Simulation summary

Crystal & Space group & System & Theory & Remark & Result \\
\hline
monoclinic HfO2 & P21/c & S on O's site next to Ti on Hf's site, charge -1, spin 1/2, on the O site with 3 Hf at a mean 2.08 Å, about C1 symmetry, nucleus: O with 1 Ti at 1.91 Å and 2 Hf at 2.03 to 2.12 Å, 1.91 Å from the atom with the most spin & DD-PBE0 on HSE06 geometries & - & ¹⁷O isotropic hyperfine coupling constant 4.78 MHz; uniaxial hyperfine constant b of the oxygen-17 nucleus (A∥ = a + 2b) 0.35 MHz; electric quadrupole interaction constant eQV_zz/h of O-17 -0.86 MHz; net unpaired spin inside the atomic Voronoi polyhedron -0.001 electrons \\
low quartz (silicon dioxide) & - & Ge$_{\mathrm{Si}}$–Hf$_{\mathrm{Si}}$, charge -1, spin 1/2, about C1 symmetry, nucleus: O with 1 Si at 1.59 Å and 1 Ge at 1.81 Å, 1.81 Å from the atom with the most spin & r²SCAN on HSE06 geometries & a lower, rearranged state exists; in a test radical the isotropic part was over 25% off the all-electron value & ¹⁷O isotropic hyperfine coupling constant -53.5 MHz; uniaxial hyperfine constant b of the oxygen-17 nucleus (A∥ = a + 2b) -7.22 MHz \\
BaZrO$_3$ (perovskite, 8 f.u.) with 1 Sc-for-Zr and 1 Ta-for-Zr substitutions & - & lowest-energy ordering found, stress-free, P2/m symmetry, pseudocubic a ≤ b ≤ c, single-domain clamped crystal at 0 K & DFT (LDA) & the same calculation in r2SCAN+rVV10 missed its lab check; its symmetry isn't settled & isotropic average of the static dielectric tensor 52.2; static relative permittivity along the a axis 54.6; static permittivity ε$_b$ 51.3; c-axis static κ 50.6 \\
cubic yttria & - & sulfur–vacancy pair moving on the oxygen sublattice, path: the lowest for long-range travel, charge +2 & DFT-PBEsol & a rival form or path lies close; not checked against measurements & migration volume (positive if pressure raises the barrier) 3.5 Å³; biaxial strain sensitivity of the activation energy for migration, (001) plane, tension positive, signed minimum over orientations -102 meV/%; dE_m/dε for in-plane biaxial strain, (001) plane (ε > 0 in tension, max. over orientations) 52 meV/%; min. dE_m/dε over orientations (uniaxial stress ∥ [110], tensile ε > 0) -103 meV/%; highest change in migration barrier per unit tensile strain over all orientations, uniaxial stress along [110] 95 meV/% \\
bare Si(100), with buckled dimers (p(2×2)) & - & band of the Si-N stretch of N bonded to two C and Si (mixed with the symmetric N-C stretch of CH3 bonded to N; one mode per cell) at the reacting site after the step SiMe3(NMe2) → SiMe3* + NMe2*, 1.2 nm² cell & rev-vdW-DF2 & the product may have lower forms & harmonic vibrational wavenumber ν̃ 647 1/cm \\
aqueous [Sr(C2O4)(OH)(H2O)5]⁻ & - & dodecahedral, singlet, ligand bound by 2 carboxyl O; ligand, in any protonation state: oxalate & B3LYP-D4/C-PCM with 12 explicit outer waters & - & mean Sr–O_carboxyl distance 2.604 Å; mean Sr–OH bond distance 2.548 Å; average Sr–OH₂ bond length 2.693 Å; total number of HBs donated to the outer solvating waters 11; H-bond count with outer waters (solute as acceptor) 10 \\
clean (001) face of TiSi$_2$ in the C54 structure & - & Br atom (in Br2Si; bonded to Si, and to Ti of the surface; one of 2 alike) of reacted SiBr4 (split into Br2Si (on Si and Ti) and 2 × Br (on Ti)), surface coverage 0.64 nm⁻² & PBEsol ΔSCF on r²SCAN+rVV10 geometries & its lab check passed, but had no case like this; the thin slab distorts; the surface is metastable, as it has a lower form; other products may be lower & E$_B$(Br 3d5/2) (E$_F$ = 0, calibrated to one experimental line) 69.53 eV \\
reaction Cu(dmap)2* → Cu(CH3N(CH3)CH2CH(CH2)O)(dmap)* + H* on Al-terminated θ-CuAl2(001) precovered with 1.6 dmap per nm² & - & 1.83 nm² cell, dmap: 1-dimethylamino-2-propoxide & harmonic transition-state theory on optB88-vdW//rev-vdW-DF2 & the same calculation in rev-vdW-DF2 missed its lab check on clean surfaces' barriers; the layer rearranges into a higher form than its reference, and a lower one may exist; the surface itself rearranges; may be too fast, as any rise to the separated fragments isn't counted & log10(k$_f$/s⁻¹) at 200 °C -7.1; log10(k$_f$/s⁻¹) at 300 °C -3.6; log10(k$_f$/s⁻¹) at 400 °C -1.1 \\
CO(ads) → C(ads) + O(ads) on Ir(100) & - & - & rev-vdW-DF2 & not checked against measurements & reaction energy relative to isolated adsorbed species, without coadsorbate interactions 0.70 eV \\
amorphous Ga-Zn mixed oxide with a molar Ga-to-Zn ratio of 1:5 & - & Zn atom (bonded to 4 O; 2.39 Å from the defect) at interstitial H (charge -1; as a hydroxyl; nearest metals Zn at 2.2 Å, Zn at 2.4 Å, Zn at 2.4 Å, Zn at 2.4 Å and Zn at 2.8 Å) & HSE06 on r²SCAN geometries & such values missed their lab check; a learned potential made the glass; it may ionize in a larger cell; metals trap two of the electrons, and in HSE06 such forms are almost never as stable as charge +1; includes a lasting rearrangement of the glass & ⁶⁷Zn quadrupolar coupling constant C_Q -21.6 MHz \\
single tungsten adatom on Cu(111) whose surface layer is a quarter Ni & - & - & DFT-PBEsol & not checked against measurements; the added element's arrangement is assumed & activation energy for adatom hopping along the easiest direction 0.838 eV; barrier for replacement of a surface-layer atom by the adatom (exchange process) 0.982 eV \\
initially bare α-Al2O3(0001), then modified (O replaced by 2 F: 10.2 per nm²) & - & recoil ejection of AlF from the surface, kick along the outward normal to the group AlF as a whole with ligands that it shared with its neighbours, which has 1 Al-O, 3 Al-F and 1 F-Al bonds to the surface and whose Al lies 2.74 Å below the highest atom, 1.37 nm² cell at 0 K, one trajectory after a recoil of 19.17 eV, the departing fragment being the kicked atoms with any ligands that hung on them, less any that have broken away & r²SCAN molecular dynamics & - & maximum force holding the departing fragment back 7.04 eV/Å; rise of the departing fragment at the peak restoring force 2.50 Å \\
reaction Al(N(CH3)2)2F* → Al(N(CH3)2)F* + N(CH3)2* on Al-terminated D023-ZrAl3(110) & - & - & harmonic transition-state theory on rev-vdW-DF2 & this method missed its lab check on barriers & log10(k$_f$/s⁻¹) at 200 °C 4.9; log10(k$_f$/s⁻¹) at 300 °C 6.4; log10(k$_f$/s⁻¹) at 400 °C 7.5; base-10 logarithm of the per-site reverse rate constant in s⁻¹ at 300 °C and unit coverages 4.4; log₁₀ of the surface reaction probability per collision from the gas phase at 300 °C 0.0 \\
clean β-Si$_3$N$_4$(0001) slab & - & Co atom (bonded to 7 C, and to Si of the surface) of intact adsorbed CoCp(CO)2, surface coverage 0.67 nm⁻² & PBEsol ΔSCF on r²SCAN+rVV10 geometries & not checked against measurements; the surface is metastable, as it has a lower form; less sure for a transition metal in a compound & ΔBE(Co 2p3/2) relative to Co coordinated to 7 C in gaseous CoCp(CO)2 -0.63 eV \\
beta-gallium(III) oxide & - & Be$_{\mathrm{Ga}}$–Ti$_{\mathrm{Ga}}$, lowest formation energy configuration for each q & DFT-HSE06 & the supercell may bias an open shell's anisotropy; not checked against measurements & change in defect formation energy at -1.5% volumetric strain under hydrostatic deformation, charge state -1, Fermi level at the VBM -69 meV; change in defect formation energy at +1.5% volumetric strain under hydrostatic deformation, charge state -1, Fermi level at the VBM 63 meV; formation energy at -2% (001) biaxial strain relative to the unstrained crystal, charge state -1, Fermi level at the valence band maximum -104 meV; formation energy at +2% (001) biaxial strain relative to the unstrained crystal, charge state -1, Fermi level at the valence band maximum -19 meV; change in defect formation energy at -1% strain under uniaxial stress along [100], charge state -1, Fermi level at the VBM -6 meV; change in defect formation energy at +1% strain under uniaxial stress along [100], charge state -1, Fermi level at the VBM 4 meV \\
the reaction Ru(CH3)(Cp)* → Ru(Cp)* + CH3* on Ru(0001) & - & - & harmonic transition-state theory on r²SCAN+rVV10//rev-vdW-DF2 & the same calculation in rev-vdW-DF2 missed its lab check on barriers; the barrier may be far too high, as the top wasn't joined to the reactant; no saddle, as the path falls straight to the products & base-10 logarithm of the per-site reverse rate constant in s⁻¹ at 300 °C and unit coverages 4.3 \\
MgO & Fm-3m & Hf on Mg's site, charge +1, 1 unpaired electron & DFT-HSE06 & - & nearest-neighbor Hf–O distance (2 O atoms) 2.08 Å; longitudinal force constant Φ$_L$(Hf–O) for the 2 O atoms nearest to Hf 7.0 eV/Å²; 3rd to 6th shortest Hf–O interatomic distance 2.16 Å; Hf–O bond-stretching force constant k (3rd–6th closest O atoms) 7.1 eV/Å² \\
amorphous In-Ga-Zn-O (In:Ga:Zn = 2:1:3) & - & O atom (neighbours Ga at 1.95 Å (which has 5 O), Zn at 2.11 Å (3 O), In at 2.34 Å (5 O), In at 2.36 Å (6 O), In at 2.46 Å (5 O); 2.1 Å from the defect) at an O vacancy (charge 0; the missing O was bonded to 2 In and 1 Zn; nearest metals Zn at 1.3 Å, In at 2.1 Å, In at 2.2 Å, Ga at 2.9 Å and Ga at 3.0 Å), broadening of 1 eV, energy axis shifted so the ZnO peak matches experiment & LAK with a full core hole on r²SCAN geometries & not checked against measurements; a learned potential made the glass & O K-edge XAS peak cross-section (1st of 3 peaks) 1.02 Mb; oxygen K-edge photoabsorption cross section at peak 2 of 3 0.70 Mb; O K-edge XANES peak cross-section (peak 3 of 3) 0.47 Mb \\
NH$_2$/H-terminated GaN(10-10) (one NH$_2$ per surface Ga, one H per surface N) & - & etch step *Ga + *NH + HF(g) + H2O(g) → *Ga-F + *NH-H + H2O(g) (HF splitting its H-F bond over Ga and NH, with H2O as the proton's relay), A$_{cell}$ = 0.99 nm² & rev-vdW-DF2//r²SCAN+rVV10 & not checked against measurements; a lower path may exist & forward barrier from the adsorbed state 2.45 eV; ΔE$_{TS}$ vs. isolated reactants 1.01 eV; transition-state energy relative to the adsorbed products 0.24 eV \\
diffusion of the pair of substitutional Co and a vacancy on Rh sites in bulk CsCl-type RhAl & - & - & DFT-PBEsol & not checked against measurements & E$_{mig}$ 3.63 eV \\
a-InGaZnO$_4$ (low density, 5.53 g/cc) & - & O atom (neighbours Ga at 1.81 Å (which has 4 O), Zn at 1.93 Å (4 O), Zn at 1.93 Å (4 O)), non-defective cell, melt-quench realization 8, spectrum broadened by 1 eV, photon energies calibrated using the experimental ZnO peak & r²SCAN with a full core hole & not checked against measurements; a learned potential made the glass & σ$_{peak}$ of the O K-edge absorption (single peak) 1.20 Mb \\
reaction Rh(cod)(Cp)* → Rh(Cp)* + cod* on Rh(111) precovered with 5.1 H per nm² & - & 1.57 nm² cell, cod: 1,5-cyclooctadiene & optB88-vdW//rev-vdW-DF2 & the same calculation in rev-vdW-DF2 missed its lab check on clean surfaces' barriers; DFT didn't follow the whole path & forward activation barrier from the adsorbed reactant 1.49 eV \\
pristine (-111) facet of m-ZrO$_2$ & - & I atom (bonded to Hf, and to Zr of the surface; I-Hf 2.93 Å, I-surface Zr 3.20 Å) of intact adsorbed HfI4, surface coverage 0.75 nm⁻² & r²SCAN ΔSCF on r²SCAN+rVV10 geometries & its lab check passed, but had no case like this & binding energy E$_b$ of the iodine 3d5/2 level with respect to the vacuum level of the surface without adsorbates (calibrated to one measured line) 623.99 eV \\
defect-free freestanding 1H-WSe$_2$ monolayer with one Se atom on it & - & transition-state structure for through-plane transport & HSE06-D3(BJ) on r²SCAN+rVV10 geometries & bonds of the sheet break open; new bonds form within the sheet; the top is a crossing of two spin states, not a saddle; changing places with one of the sheet's atoms may be far easier & total spin magnetic moment 2 μ_B; computed Γ-point band gap (81-atom sheet supercell) 0.42 eV \\